{"formula": "α-cristobalite SiO2(101) surface with 4.9 single silanol groups per nm²", "case": "C atom (in C16H36MgN4; bonded to 3 H and C; C-C 1.50 Å; one of 2 alike) of reacted bis(N,N'-diisopropylacetamidinato)magnesium (turned into C16H36MgN4 (with H2 from the slab, on O)), coverage 0.61 per nm²", "xc": "HSE06 ΔSCF on r2SCAN+rVV10 geometries", "remark": "not checked against measurements; other products may be lower", "core-level C 1s binding-energy shift (relative to C bonded to 3 H and C in gaseous Mg(iPr-amd)2, 1.51 Å from its heavy neighbour) [eV]": 1.14}